Calculated properties

Compound, Space group, Case, Method, Remark, Calculated VBM–CBM gap [eV], observed
BiRhBr6, No. 5, -, r²SCAN+D3(BJ), -, 1.40, -
InAl2P2As, No. 8, -, HSE, -, 2.18, -
(110) Mg4Sc3Ag surface, No. 123, thickness t = 4.9 Å, HSE, -, 0.00, -
(10-10) CaMgAl surface, No. 189, thickness t = 6.8 Å, r²SCAN, -, 0.00, -
V4Mn7NiGa4, No. 215, -, r²SCAN, doubtful, 0.00, -
(100) WTiSiGe3 surface, No. 5, thickness t = 8.4 Å, HSE, -, 0.00, -
ordered BaPbHf0.5Zr1.5O6, No. 115, -, GW (G0W0 from HSE06), -, 4.03, -
(0001) NiSnSb surface, No. 166, thickness t = 7.0 Å, rMS-RPBEl, -, 0.00, -
(110) VIrCoAl surface, No. 216, thickness t = 4.2 Å, HSE, -, 0.00, -
(11-20) SrSnO3 surface, No. 167, thickness t = 11.5 Å, HSE, -, 2.94, "SrSnO3 (Pnma): optical gap 3.88 eV (298 K, direct allowed transition, undoped, UV-visible absorption)"
Fe2CoPt, No. 119, -, HISS, -, 0.00, -
(100) Li2RuSnO6 surface, No. 34, thickness t = 4.9 Å, PBEsol+DMFT, -, 0.00, -
Na2AlGaP2H2, Cm, -, r²SCAN+D3(BJ), -, 2.45, -
Ba2Sr6Ca, No. 12, -, optPBE-vdW, -, 0.00, -
In6AlGaPtO8, F-43m, -, HISS+SOC, -, 2.19, -
(001) SrTeO4 surface, No. 13, thickness t = 10.6 Å, TPSS, -, 2.45, -
Pd3Ge, No. 62, -, GGA-PBEsol, -, 0.00, -
Zr4CN, No. 109, -, HSE, -, 0.00, -
Cd2Hg3S2Se3, Cm, -, AK13, -, 0.85, -
Pb3SnTe3S, No. 8, -, r²SCAN, -, 0.78, -
(110) Pt4Ni surface, No. 87, thickness t = 12.9 Å, HSE, -, 0.00, -
PdNi2Ge2, Pm, "(010) surface, 9.2 Å film", r²SCAN, -, 0.00, -
(110) Ag2In3Bi surface, No. 42, thickness t = 4.9 Å, GGA-PBEsol, -, 0.00, -
YScPt2, No. 225, -, HSEsol, -, 0.00, -
Cu2HgSiS4, No. 121, -, r²SCANh, -, 1.42, -
TiWGe2Si2, No. 22, -, HISS, -, 0.00, -
ScNbN2, No. 194, -, AM05, -, 0.00, -
Ca3Zn2Cd2, No. 71, -, BEEF-vdW, -, 0.00, -
Zr2MnRh, -, "(110) surface slab, slab thickness of about 11 Å", HSE, -, 0.00, -
CsAlCl4, No. 62, -, HISS, -, 7.55, -
CdHgOSe, No. 29, -, HSE, doubtful, 0.25, -
In2GaP3, No. 12, -, r²SCAN, -, 0.00, -